Calculated properties

LDA predicts that In4Se3S in P3m1 has a lowest optical phonon frequency at Γ (imaginary shown as negative) of 19.68 1/cm.
HSE06 predicts that a sheet of LiBiCl4 has a calculated smallest valence-to-conduction band gap at the same k-point of 4.150 eV.
PET-MAD-S 1.6+D3(BJ) (machine-learned potential) predicts that alpha-caesium lead triiodide in Pm3̄m, #221 (under 3 GPa) (remark: without LO-TO splitting) has a maximum zone-center phonon frequency (no LO-TO splitting) of 134 1/cm.
HSE06 gives MnTe (manganese monotelluride) in Fm3̄m, #225 (under biaxial strain of +1% in the (111) plane) (remark: not the ground state; doubtful: the k-mesh, or the interpolation on it, may be too coarse) a net magnetic moment μ of 2.48 μB per atom.
rev-vdW-DF2 gives PtSnV₂Se₈ in P3m1, #156 ((0001)-plane biaxial strain: +2%, cell clamped out of plane) a nearest-neighbor distance averaged over all atoms of 2.591 Å, a shortest bond length from Se to its first coordination sphere of 2.523 Å and a maximum distance from Se to its first-shell neighbors of 2.714 Å.
r2SCAN predicts that Ca4MnV3O13 in R3m has a net magnetic moment μ of 0.19 μB per atom.
PBEsol gives SnTiO2Se in Pmm2 (remark: doubtful) a c lattice constant of 4.635 Å.
RPBE gives an atomically thin sheet of ordered MoS₀.₅Se₁.₅ (remark: doubtful) an ionization energy of 5.15 eV.
PBEsol gives Li₇TaO₆ in R3, #146 (+1.5% [11̄00] uniaxial strain) a harmonic mean of the directional hole effective masses of 1.143 mₑ, a strain energy per atom of 0.667 meV atom⁻¹ and a uniaxial stress (tension positive) of 1.817 GPa.
PET-OMat-S (machine-learned potential) predicts that HfTaNbC₃ in P3̄m1, #164 (P3̄m1 chemical order, 33% hetero-pairs) has a G_H of 179.2 GPa, a Hill-averaged Young's modulus of 441.6 GPa, a frequency of the highest optical mode at Γ in the computed cell of 684.6 1/cm and an energy relative to the P3m1 ordering of 3.505 meV atom⁻¹.
PBE gives AlNbO4 in P-4m2 a density of 5.063 g cm⁻³, a nearest-neighbor distance averaged over all atoms of 1.906 Å, a cell length a of 3.399 Å, a c lattice constant of 5.222 Å and a mean distance between the aluminum site and the 4 closest atoms of 1.911 Å.
PBE predicts that In₂GaAl₃P₂N₄ in P1, #1 (under biaxial strain of +1.2% in the (001) plane) has a strain energy per atom of 2.997 meV atom⁻¹ and a mean biaxial stress (tension positive) of 2.709 GPa.